Simulation summary

| Compound | Symmetry | Case | Functional | Remark | Result |
|---|---|---|---|---|---|
| Nb3B2 | P4/mbm | Mo substituting for Nb (6-fold site), 1 in 18 | r²SCAN | - | near-Fermi-level density of states (DOS, window half-width ≈ 0.4 eV) 0.281 states/eV per atom |
| Cu1 La2 Mg4 Pt1 | Amm2 | - | PET-OMAD-S (machine-learned potential) | without LO-TO splitting | highest phonon wavenumber at q = 0 (without LO–TO splitting) 252 1/cm |
| Cu4 Ge1 Ni2 Sc2 | C2/m | - | r²SCAN | - | mean bond length at the Ni site for 9-fold coordination 2.505 angstrom; mean bond length at the Cu site for 9-fold coordination 2.576 angstrom |
| Fr1 Lu1 S2 | - | (112̄0)-oriented film, slab thickness of about 8 Å, indexed in the ordered cell, Fr atoms nearest the surface replaced with Rb | r²SCAN | - | electron affinity (EA) 1.7 eV |
| CoSn4 | P4/nbm | (101) surface, 8.3 Å film | r2SCAN+rVV10 | doubtful: it includes the strain energy of another functional's geometry | E_surf 0.8 J m-2 |
| β-Nb₂C | P3̄1m | substitutional silver on the niobium site, 1/18 substitution | SCAN+rVV10 | doubtful: it includes the strain energy of another functional's geometry | substitution energy 3.4 eV |
| Sr2UNiO6 | Fm-3m | - | HISS | doubtful | compression modulus 141 GPa |
| Ca6PdAu5 | Cmmm | (010) surface, 7.5 Å film | r2SCAN+SOC | doubtful | near-Fermi-level density of states (DOS, window half-width ≈ 0.2 eV) 0.527 states/eV per atom |